DFT results

Within r2SCAN meta-GGA, migration of the C(O)–V(O) pair in ferroelectric orthorhombic HfO₂ (path: the lowest for long-range travel along one line, charge -2) (remark: a rival form or path lies close; not checked against measurements) is found to have a lowest principal component of the activation elastic dipole tensor, transition state minus the orientation average of the ground state (positive if the crystal expands) of -8.9 eV, an intermediate principal value of the saddle-point elastic dipole tensor relative to the orientation-averaged ground state (positive = expansive) of 5.7 eV and a largest principal value of the saddle-point elastic dipole tensor relative to the orientationally averaged ground-state dipole tensor (positive for lattice expansion) of 15.1 eV.